r²SCAN+rVV10 predicts that RbBr2 (space group C2/m) has an average volume per atom of 34.4 Å^3/atom.